Computed values

Calculations on GaP (F-43m) with a substitutional sulfur concentration of 1.5×10²¹ cm⁻³ (6.25% of the phosphorus sublattice) (regularly spaced neutral dopants, constrained to the pristine r2SCAN cell, no SO coupling) with LAK on r2SCAN geometries (remark: not checked against measurements) yield a Fermi level relative to the conduction band minimum in the rigid-band model of the undoped host with the same number of electrons of 0.308 eV and a Fermi-level DOS of the undoped crystal in the rigid-band approximation (RBA) at the same electron density n of 9.9e+21 per eV per cm³.